First-principles data

crystal & symmetry & case & theory & result \\
\hline
orthorhombic YAl$_{3}$N$_{4}$ & Pmc2$_{1}$ & Be at the Al position & r²SCAN, against HSE06's band edges & depth of the donor charge transition level from the CBM 2.69 eV; acceptor ionisation energy (E$_{A}$ − E$_{V}$) 1.40 eV; depth of the defect's deepest level from the nearer band edge 1.40 eV \\
trigonal Ba$_{2}$AlNbO$_{6}$ & P$\bar{3}$m1 & - & r2SCAN & mass per unit volume 6.20 g/cc; energy above the convex hull of competing phases 16 meV atom⁻¹; E$_{coh}$ 6.34 eV per atom \\
monoclinic YB$_{3}$O$_{6}$ & P2$_{1}$/c & - & r²SCAN+rVV10 & volume per atom 9.5 Å³/atom \\
pyrite-type RhSe2 & Pa-3 & - & r²SCAN+rVV10 & modulus of rigidity 58 GPa; Young's modulus 151 GPa \\